{"compound": "monoclinic Al2Ga4P3As3", "space_group": "Pm", "method": "r2SCAN+D3(BJ)", "theoretical widest band gap in the vicinity of the Fermi level [eV]": 1.605, "theoretical occupied-unoccupied gap [eV]": 1.605}
{"compound": "Pt5S4Se6", "space_group": "P-3m1", "system": "neutral Pt vacancy (site 3 of 3), 60-atom cell", "method": "HSE06+D3(BJ)", "theoretical widest band gap in the vicinity of the Fermi level [eV]": 0.251, "theoretical occupied-unoccupied gap [eV]": 0.251}
{"compound": "monoclinic SnGeSi2O8", "space_group": "P2/m", "system": "neutral Si vacancy defect, supercell of 48 atoms", "method": "HSE", "theoretical widest band gap in the vicinity of the Fermi level [eV]": 2.516, "theoretical occupied-unoccupied gap [eV]": 1.607, "total magnetic moment per cell [Bohr magnetons]": 4, "largest local magnetic moment (spin contribution) [Bohr magnetons]": 0.741}
{"compound": "Sn2O3", "space_group": "C2/m", "system": "neutral O vacancy (site 1 of 3), 30-atom cell", "method": "vdW-DF3-opt2", "theoretical widest band gap in the vicinity of the Fermi level [eV]": 0.676, "theoretical occupied-unoccupied gap [eV]": 0.676}
{"compound": "Cd3HgS2Te2", "space_group": "Amm2", "system": "Ag substituting for Cd (site 1 of 2), 1 in 12", "method": "HSE", "remark": "doubtful: the k-mesh, or the interpolation on it, may be too coarse", "theoretical widest band gap in the vicinity of the Fermi level [eV]": 0.742}
{"compound": "Al4P3As", "space_group": "Pmm2", "method": "HISS", "theoretical widest band gap in the vicinity of the Fermi level [eV]": 2.342, "theoretical occupied-unoccupied gap [eV]": 2.342}
{"compound": "monoclinic W2LuKO8", "space_group": "C2/c", "system": "neutral O vacancy defect (site 4 of 4), supercell of 24 atoms", "method": "DD-PBE0", "theoretical widest band gap in the vicinity of the Fermi level [eV]": 3.383, "theoretical occupied-unoccupied gap [eV]": 2.102}
{"compound": "monoclinic Al5GaN5P", "space_group": "Cm", "method": "DSH", "theoretical widest band gap in the vicinity of the Fermi level [eV]": 1.727, "theoretical occupied-unoccupied gap [eV]": 1.727}
{"compound": "delafossite CuAlO2", "space_group": "R-3m", "system": "Ga substituting for Cu, 1 in 7", "method": "r2SCAN+D3(BJ)-ATM", "theoretical widest band gap in the vicinity of the Fermi level [eV]": 1.066, "theoretical occupied-unoccupied gap [eV]": 1.066}
{"compound": "monoclinic CuBaSi2P3", "space_group": "P21/m", "system": "Ba-site Sr, substituted fraction x = 1/6", "method": "HSE", "theoretical widest band gap in the vicinity of the Fermi level [eV]": 1.144, "theoretical occupied-unoccupied gap [eV]": 1.144}
{"compound": "rhombohedral Pb4S2SeTe", "space_group": "R-3m", "system": "neutral antisite S on the Se sublattice, supercell of 32 atoms", "method": "GGA-PBEsol", "theoretical widest band gap in the vicinity of the Fermi level [eV]": 0.297, "theoretical occupied-unoccupied gap [eV]": 0.297}
{"compound": "CdCr2SnO6", "space_group": "R3", "method": "GGA-PBEsol", "theoretical widest band gap in the vicinity of the Fermi level [eV]": 0.652, "theoretical occupied-unoccupied gap [eV]": 0.652}
{"compound": "InGa5PAs5", "space_group": "Pm", "system": "Zn substituting for Ga (site 4 of 5), 1 in 10", "method": "HSE", "theoretical widest band gap in the vicinity of the Fermi level [eV]": 1.145, "theoretical occupied-unoccupied gap [eV]": 0.000}
{"compound": "CrN", "space_group": "I4/mmm", "system": "Ti substituting for Cr, 1 in 16", "method": "HSE", "remark": "doubtful: the moment doesn't fit the electron count, so bands are partly filled on this k-mesh", "theoretical widest band gap in the vicinity of the Fermi level [eV]": 1.070, "theoretical occupied-unoccupied gap [eV]": 0.000, "total magnetic moment per cell [Bohr magnetons]": 3.25, "largest local magnetic moment (spin contribution) [Bohr magnetons]": 2.846}
{"compound": "monoclinic Ga5In2As5Sb2", "space_group": "Cm", "system": "Ga-site Sn (site 5 of 5), substituted fraction x = 1/15", "method": "HSE", "theoretical widest band gap in the vicinity of the Fermi level [eV]": 0.307, "theoretical occupied-unoccupied gap [eV]": 0.000}
{"compound": "monoclinic CuH6N2Br", "space_group": "C2/c", "method": "HSE06+D3(BJ)", "theoretical widest band gap in the vicinity of the Fermi level [eV]": 3.540, "theoretical occupied-unoccupied gap [eV]": 3.540}